First-principles data

When rhombohedral Mo3V2 (R-3m) is calculated with DFT-LDA, the density of states within about 0.2 eV of the Fermi level is 0.603 states/eV per atom.
When TiMoCo6 (P-6m2) (at 4 GPa) is calculated with AM05, the density of states within about 0.2 eV of the Fermi level is 0.944 states/eV per atom.